magnesium zinc fluoride Mg3ZnF8 (Immm, No. 71) by PBEsol -> average bond length from Mg to its 6 closest atoms 1.995 Å
Mg2GeZnO4 (P2/m, No. 10) by PBE -> average bond length from Mg to its 6 closest atoms 2.151 Å, average bond length from Ge to its 6 closest atoms 2.311 Å
MgZnSi2O6 (Cm, No. 8) by PBEsol -> average bond length from Mg to its 6 closest atoms 2.239 Å, average bond length from Zn to its 6 closest atoms 2.242 Å
magnesium zinc oxide Mg5ZnO6 (C2/m, No. 12) by PBE -> average bond length from Mg to its 6 closest atoms 2.128 Å
calcium magnesium telluride CaMgTe4 (P2_1/c, No. 14) by r2SCAN -> average bond length from Mg to its 6 closest atoms 2.982 Å, average bond length from Ca to its 6 closest atoms 3.182 Å
Mg2CdC3N6 (C2/m, No. 12) by PBEsol -> average bond length from Mg to its 6 closest atoms 2.202 Å, average bond length from Cd to its 6 closest atoms 2.353 Å
Sr4MgZnB4O12 (C2/m) by PBE -> average bond length from Mg to its 6 closest atoms 2.125 Å, average bond length from Zn to its 6 closest atoms 2.153 Å
magnesium zinc aluminum nitride MgZn5Al4N8 (C2, No. 5) by r2SCAN -> average bond length from Mg to its 6 closest atoms 2.305 Å, average bond length from Zn to its 6 closest atoms 2.415 Å